Simulation summary

At the LAK level, CrB-type SiSr in Cmcm (crystal structure from r2SCAN, cell edges c, a, b in order of increasing length) shows a product of bulk resistivity and electron mean free path for current along a, with constant mean free path of 59.6 ×10⁻¹⁶ Ω m², a (ρ₀λ)_b, constant mean free path of 111 ×10⁻¹⁶ Ω m², a (ρ₀λ)_c, constant mean free path of 33.6 ×10⁻¹⁶ Ω m² and a resistivity-mean free path product ρλ in the constant-λ approximation (from the orientationally averaged conductivity) of 54.0 ×10⁻¹⁶ Ω m².
At the r2SCAN + SOC level, CSn3Zr5 in P6_3/mcm (r2SCAN-relaxed structure) shows a product of bulk resistivity and electron mean free path for current along a, with constant mean free path of 32.0 ×10⁻¹⁶ Ω m², a (ρ₀λ)_c, constant mean free path of 13.3 ×10⁻¹⁶ Ω m² and a resistivity-mean free path product ρλ in the constant-λ approximation (from the orientationally averaged conductivity) of 21.8 ×10⁻¹⁶ Ω m².
At the HSE06 level, Ir2Si in Pnma (relaxed using the r2SCAN functional, b the shortest axis and c the longest) shows a product of bulk resistivity and electron mean free path for current along a, with constant mean free path of 16.2 ×10⁻¹⁶ Ω m², a (ρ₀λ)_b, constant mean free path of 15.9 ×10⁻¹⁶ Ω m², a (ρ₀λ)_c, constant mean free path of 28.3 ×10⁻¹⁶ Ω m² and a resistivity-mean free path product ρλ in the constant-λ approximation (from the orientationally averaged conductivity) of 18.7 ×10⁻¹⁶ Ω m².
At the PBEsol level, BiIn2 in P6_3/mmc (r2SCAN-relaxed structure) (remark: without dispersion, so weakly bound layers or chains may lie too far apart) shows a product of bulk resistivity and electron mean free path for current along a, with constant mean free path of 13.2 ×10⁻¹⁶ Ω m², a (ρ₀λ)_c, constant mean free path of 12.7 ×10⁻¹⁶ Ω m² and a resistivity-mean free path product ρλ in the constant-λ approximation (from the orientationally averaged conductivity) of 13.0 ×10⁻¹⁶ Ω m².